Simulation summary

compound, space group, system, theory, remark, density of states within about 0.2 eV of the Fermi energy [states/eV per atom]
Mo2ReS5Te, "Cm, #8", "two-dimensional (2D) nanosheet, 1 layer thick", r2SCAN+D3(BJ)-ATM+SOC, -, 0.426
LaAu2Zn2, I4/mmm, -, r2SCAN, -, 0.553
IrRh3 intermetallic, "Pmmm, #47", "(110) surface plane, 4.4 Å thick layer", SOGGA, doubtful, 1.654
Pd8Al, -, "(001) film, about 8 Å thick, with Si for the outermost Al", PBEsol, -, 1.216
Cu4Al3 intermetallic, "R3m, #160", "(11-20) surface plane, 6.8 Å thick layer", HSE06, -, 0.227
Sc2Ge, P4/nmm, "(001) surface, 22.3 Å film", vdW-DF3-opt2, -, 0.732
La2Ni2Au intermetallic, "Cmmm, #65", -, MGGAC, -, 0.777
strontium silicide Sr5Si4, "C2/m, #12", "(010) surface plane, 7.2 Å thick layer", LDA, -, 0.648